Simulation summary

Task: estimate the r2SCAN+rVV10 result for HfAg2Tl2Se4 (space group C222, No. 21).
Answer: density ρ 7.41 g cm⁻³, signed distance to the hull of all other phases (positive above) 48 meV/atom and E_coh 3.85 eV atom⁻¹

Q: What does r2SCAN give for Ni3Sr2Te2O12 (space group R3, No. 146)?
A: The density ρ is 5.22 g cm⁻³, the signed distance to the hull of all other phases (positive above) is -7 meV/atom, the E_coh is 4.62 eV atom⁻¹ and the Fermi-level density of states is 0.35 per eV per atom.